Computed values

| formula | theory | O* coverage [ML] |
|---|---|---|
| atomic oxygen on the W(110) surface following a 30 L O₂ exposure at 600 K | kinetic Monte Carlo on the mean of r2SCAN and BEEF-vdW | 0.68 |
| atomic oxygen on the Ru(0001) surface following a 30 L O₂ exposure at 400 K | kinetic Monte Carlo on BEEF-vdW (Quantum ESPRESSO) | 0.73 |